## Ta<sub>5</sub>Cr<sub>2</sub>C<sub>5</sub> in I4/mmm, tetragonal
r²SCAN results
G: 191 GPa
tensile modulus: 445 GPa

## Zr2CuSb3 in P21/m, no spin
r²SCAN results
enthalpy of formation: -0.53 eV per atom

## TlSbO3 in R3m
QSGW with the vertex results
QP energy gap at the vertex-corrected QSGW level: 2.92 eV
smallest direct gap in vertex-corrected quasiparticle self-consistent GW: 3.37 eV

## BaCa4S5 in I4/mmm
r²SCAN results
theoretical density: 2.99 g cm⁻³
signed distance to the hull of all other phases (positive above): 79 meV per atom
energy of cohesion: 4.88 eV per atom

## calcium metatantalate (CaTa<sub>2</sub>O<sub>6</sub>) in P4<sub>2</sub>/mnm, tetragonal
r²SCAN results
theoretical density: 7.31 g cm⁻³
signed distance to the hull of all other phases (positive above): 75 meV per atom
energy of cohesion: 7.11 eV per atom

## NaGaSe2 in I4/mcm
r²SCAN results
G: 14 GPa
tensile modulus: 37 GPa

## BaCo<sub>2</sub>P<sub>2</sub> in I4/mmm, tetragonal, without spin polarization
r²SCAN results
enthalpy of formation: -0.84 eV per atom

## Gd7HfV7SiO32 in Cm, (20-1) surface
r²SCAN results
surface energy γ: 0.68 J m-2